Crystal & Symmetry & Functional & Remark & Formation enthalpy [eV/atom] \\
\hline
Zn3Cd5Te8 & Cm, No. 8 & PBE & - & -0.45 \\
SnZnAu2S4 & I-42m, No. 121 & PBEsol & - & -0.25 \\
ZnGe2SnO5 & P3m1, No. 156 & SevenNet-0 (machine-learned potential) & doubtful: it includes the strain energy of another functional's geometry & -1.18 \\
AgRbCl2 & P4/mmm, No. 123 & PET-OMat-S (machine-learned potential) & - & -1.20 \\
BaSrZr2O6 & Amm2 & PBE & doubtful: it includes the strain energy of another functional's geometry & -3.40 \\
Ni2MnSb & P63/mmc, No. 194 & SevenNet-0 (machine-learned potential) & - & -0.11 \\
GaTlPAs & I-4m2, No. 119 & MACE-MPA-0 (machine-learned potential) & - & -0.08 \\
Ga2AlP3 & Cc & revTPSS & doubtful: it includes the strain energy of another functional's geometry & -0.44 \\
WSnN2Se2 & P4mm, No. 99 & PBE+D3(BJ) & - & 0.15 \\
AlBP2 & C2/m & rev-vdW-DF2 & - & -0.06 \\
LaAgNi & P-6m2 & PBE & - & -0.23 \\
NiCoFeV & Pmmm, No. 47 & SevenNet-0 (machine-learned potential) & - & -0.15 \\